Compound, Symmetry, Method, Remark, Energy difference ΔE with respect to the P6322 phase [meV per atom]
SiS2, P63/mmc, HSE12s, doubtful: it includes the strain energy of another functional's geometry, 362.1